Calculated properties

1. amorphous mixed oxide of indium, gallium and zinc in the atomic proportions 1:2:1, H atom (of a hydroxyl; nearest O at 1.017 and 1.51 Å; its O has Ga at 1.85 Å (which has 4 O), Zn at 2.10 Å (4 O), Zn at 2.23 Å (3 O)) at interstitial H (charge -1; as a hydroxyl; nearest metals Ga at 2.2 Å, Zn at 2.4 Å, Zn at 2.5 Å, Ga at 2.5 Å and Zn at 2.6 Å): r2SCAN (remark: such values missed their lab check, which had only other elements; a learned potential made the glass; metals trap two of the electrons, and in HSE06 such forms are almost never as stable as charge +1; includes a lasting rearrangement of the glass) quadrupole coupling C_Q of ²H 0.151 MHz, field-gradient asymmetry η 0.12
2. Cr diffusion along the (10-12)[1-210] symmetric tilt grain boundary in hcp Ru: RPBE (remark: the same calculation in r2SCAN missed its lab check; may depend on the cell's width) activation energy in the easiest direction minus the bulk's -1.09 eV, activation energy in the easiest direction minus the bulk's, plus the segregation energy -1.54 eV
3. aluminum nitride, Zn–Li complex (Zn_Al–Li_Al), charge 0, spin 3/2, about Cs symmetry, nucleus: N with 3 Al at 1.89 to 1.92 Å and 1 Li at 2.13 Å, with the most spin, mean of 2 alike: HSE06 net p spin on the atom (in its PAW sphere) 0.489 electrons
4. a regular Si-Si bond with added S near the interface of Si4O5N2 on Si(001), 0.1 Å into the amorphous Si4O5N2 from interface 2: HSE06 (remark: one site in one model; the passivant doesn't stay bonded at the defect) net spin moment (charge state -2) 0.00 μB, length of the S atom's shortest bond, to Si (charge state -2) 2.205 Å, intrinsic atomic orbital (IAO) charge of the S atom (charge state -2) -0.66 e
5. amorphous mixed oxide of indium, gallium and zinc in the atomic proportions 10:1:1, O atom (bonded to 4 In; 3.09 Å from the defect) (the higher in coupling of 2 such) at an O vacancy holding two H (charge +2; as one H on metal and a hydroxyl; the missing O was bonded to 2 In and 1 Ga; nearest metals Ga at 1.8 Å, In at 2.0 Å, In at 2.3 Å, In at 3.2 Å and In at 3.5 Å): HSE06 on r²SCAN geometries (remark: such values missed their lab check; a learned potential made the glass) quadrupole coupling C_Q of ¹⁷O 2.09 MHz
6. MoO2(acac)2 adsorbed on Mo(321), acac: acetylacetonate: detailed balance with unit sticking on rev-vdW-DF2 (remark: this method missed its lab check on binding energies; some starts fell apart, so it may be short-lived) log10 of the desorption rate constant in s⁻¹ (200 °C) -55.4, log10 of the desorption rate constant in s⁻¹ (300 °C) -41.9, log10 of the desorption rate constant in s⁻¹ (400 °C) -32.5
7. indium zinc oxide (amorphous, 1 In per 3 Zn), In atom (with a share of the trapped electrons; neighbours O at 2.14, 2.18, 2.26 and 2.41 Å; nearest metal In at 2.93 Å; 2.09 Å from the defect) at an O vacancy (charge 0; the missing O was bonded to 2 In and 1 Zn; nearest metals In at 2.0 Å, In at 2.1 Å, Zn at 2.6 Å, Zn at 2.8 Å and Zn at 3.4 Å): r²SCAN ΔSCF (remark: not checked against measurements; a learned potential made the glass; it may ionize in a larger cell) core-level In 3d binding-energy shift (relative to its element's mean in the defect-free film) -0.49 eV
8. BaF2 (Fm-3m), fluorite-type structure, in tension along [110], other stresses relaxed: r2SCAN stiffness of the softest long-wavelength acoustic wave (at 12.5% tensile strain) 14.1 GPa, stiffness of the softest long-wavelength acoustic wave (at 15% tensile strain) 9.3 GPa